Calculated properties

| formula | case | method | remark | result |
|---|---|---|---|---|
| lanthanum-doped wurtzite Ga$_{0.75}$Sc$_{0.25}$N (2.08% of cation sites) | cell and ions relaxed to zero stress, single Ga$_{35}$Sc$_{12}$LaN$_{48}$ SQS cell | r2SCAN+rVV10 | - | mean Z*$_⊥$(N), perpendicular to c -2.81 e; average Born effective charge of N along the c axis -2.95 e |
| α-Si$_3$N$_4$ | silicon-site tantalum, Wyckoff position 6c, coordinated by 4 N at an average distance of 1.74 Å | r2SCAN with HSE06 band edges | such peaks were too low in GaN; this method missed its lab check on levels | E$_{em}$ (radiative h⁺ capture, initial charge 0) 2.88 eV |
| monoclinic Ga$_2$O$_3$ | carbon in an interstitial position, charge +3, spin 1/2, about Cs symmetry, nucleus: C with 3 O at 1.35 to 1.37 Å, part of the defect and with the most spin | DFT-HSE06 | this charge is never the stable one | ¹³C hyperfine tensor eigenvalue with the smallest absolute value 270 MHz; ¹³C hyperfine principal value A$_2$ (intermediate in magnitude) 271 MHz; largest-magnitude principal value of the ¹³C hyperfine tensor 464 MHz; core-polarization contribution to the ¹³C isotropic hyperfine coupling constant -67.6 MHz |
| AlN(10$\bar{1}$0) with NH$_2$ on every surface Al and H on every surface N, one per atom | reaction N-H* + WF6 → N-WF5* + HF (first ligand exchange), periodic surface cell, 0.93 nm² | r2SCAN+rVV10 | this method missed its lab check on barriers; other bonds change too | activation energy from the adsorbed state 0.92 eV; E$_{TS}$ − E(separated reactants) -0.52 eV; E$_a$,rev (from adsorbed products) 1.04 eV; E$_a$,overall incl. desorption (largest energy increase from any state to a later one) 0.92 eV |